Calculated properties

Bi in Si(001) at +1.3% strain under Cl at Δμ = −0.23 eV
functional: r²SCAN
surface energy: 0.619 J/m²
clearing potential: -1.01 eV
mean surface stress: 0.304 N/m
distance to a phase boundary: 0.78 eV
segregation energy: -1.93 eV